Calculated properties

Mn2CoGe (space group Imm2); DFT-r2SCAN; cell volume per atom 13 Å3/atom